First-principles data

compound; case; theory; remark; ¹⁷O QCC (C_Q) [MHz]
InGaZnO4 in a low-density amorphous state at 4.75 g/cm³; O atom (bonded to 1 In and 2 Ga at 1.81 to 2.13 Å), sample 7, generated by quenching, no defect introduced; LAK on r2SCAN geometries; "such values missed their lab check; a learned potential made the glass"; 4.36